We ran DFT (r2SCAN) on Ga2GeS (I-42d) and found that its electron-phonon coupling λ with 0.1 holes per atom in r2SCAN is 1.39, its logarithmic mean energy of the phonons that couple with 0.1 holes per atom in r2SCAN is 12.5 meV, its superconducting temperature by anisotropic theory with 0.1 holes per atom in r2SCAN is 17.0 K and its superconducting temperature with 0.1 holes per atom in r2SCAN is 16.5 K.